{"compound": "cubic calcium fluoride", "system": "C_F defect", "method": "DD-RSH-CAM", "photoluminescence linewidth at 300 K for recombination of a conduction-band electron with the defect in charge state +3 [eV]": 1.24}
{"compound": "InAlP2", "space_group": "#115", "system": "Ni_Al defect", "method": "HSE06", "remark": "this method missed its lab check on levels", "emission bandwidth at 300 K for hole capture by a center of charge -2 [eV]": 0.24}
{"compound": "HfSiO4", "space_group": "I41/amd", "system": "Ag on Hf's site", "method": "HSE06", "emission bandwidth at 300 K for hole capture by a center of charge -3 [eV]": 0.68}
{"compound": "CuAu-ordered GaAlAs2", "system": "vanadium on the Al site, chemically ordered alloy", "method": "DD-RSH-CAM", "remark": "this method missed its lab check on levels", "emission bandwidth at 300 K for hole capture by a center of charge -1 [eV]": 0.27}
{"compound": "normal spinel magnesium aluminate", "system": "Sn_Mg defect", "method": "DD-RSH-CAM", "emission bandwidth at 300 K for hole capture by a center of charge +1 [eV]": 0.87}
{"compound": "tungsten trioxide", "space_group": "#14", "system": "Rh_W defect", "method": "HSE06", "remark": "a charge may not be stable", "emission bandwidth at 300 K for hole capture by a center of charge -2 [eV]": 0.62}
{"compound": "2H-molybdenum ditelluride", "space_group": "#194", "system": "I_Te defect", "method": "DD-RSH-CAM", "remark": "this method missed its lab check on levels", "emission bandwidth at 300 K for hole capture by a center of charge 0 [eV]": 0.23}
{"compound": "wurtzite cadmium selenide", "space_group": "#186", "system": "Re_Cd defect", "method": "HSE06", "photoluminescence linewidth at 300 K for recombination of a conduction-band electron with the defect in charge state +2 [eV]": 0.26}